DFT results

When ZrRuC [P-62m, #189] (under biaxial strain of -1.2% in the (11-20) plane) is calculated with PBE, the DOS near EF (about ±0.2 eV) is 0.516 states/eV per atom, the energy relative to the unstrained structure is 5.551 meV atom⁻¹ and the average of the two in-plane principal stresses (tension taken as positive) is -5.471 GPa. When CdPbSSe [R3m, #160] (under biaxial strain of +0.8% in the (0001) plane) is calculated with PBEsol, the volume is 23.9 Å^3/atom. We ran PET-OMat-S+D3(BJ) (machine-learned potential) on InGaPAs [P3m1, #156] (+1% biaxial strain in (11-20), no Poisson relaxation) (remark: without LO-TO splitting) and found that its highest optical phonon frequency at Γ is 328 cm^-1. When NaBi [P4/mmm] (at 1 GPa) is calculated with revPBE (remark: without LO-TO splitting), the highest optical phonon frequency at Γ is 159 cm^-1. We ran PBE+U on CuCoNiO4 [Pnma, #62] and found that its net spin moment is 0.29 μB/atom. When MgZn4O5 [I-4] is calculated with rigid-ion Morse (force field), the bulk modulus B is 145 GPa. When GaAlBi2 [R3m, #160] is calculated with PBE+rVV10L, the volume is 32.8 Å^3/atom. When 4H-SiC [P63mc, #186] (P63mc symmetry prior to optimization) is calculated with PET-OMAD-S (machine-learned potential), the energy difference ΔE with respect to the R3m phase is 0.43 meV atom⁻¹. We ran PBEsol on a freestanding sheet of GeSe and found that its frequency of the lowest Γ-point optical mode (negative values denote imaginary frequencies) is 72.99 cm^-1. When MnFe2Co [Pmmm, #47] (uniaxially strained by -2.25% along [100]) is calculated with WC, the net spin moment is 2.00 μB/atom. When chalcopyrite CuAlS2 (uniaxially strained by +2% along [100]) is calculated with PBE, the effective mass of electrons is 0.21 m_0. Experimentally, unstrained CuAlS2 (I-42d) has an electron mass of 0.12 m_e (single crystal, exciton reflectivity analysis). When Mg4S3Te [P3m1, #156] is calculated with PET-MAD-S 1.6 (machine-learned potential), the bulk modulus B is 51 GPa.